At the r2SCAN+rVV10 level, the band of the C-H stretch of CH bonded to two C and Zr (5 modes per cell) at the reacting site after the step O-SiMe3* + ZrCp(NMe2)3 → O-Zr(C5H5)(NMe2)2* + SiMe3(NMe2) (earlier: SiMe3(NMe2) binds at O-H and loses NMe2 as HNMe2) on α-cristobalite SiO2(101) with 4.9 single silanols per nm² (1.6 nm² cell) (remark: such values missed their lab check in r2SCAN+rVV10; the product may have lower forms) shows an intensity-weighted harmonic frequency ΣI_iω_i/ΣI_i of 3228 cm-1, a ν_anh (Morse estimate) of 3103 cm-1 and an ω_harm (D in place of H) of 2401 cm-1.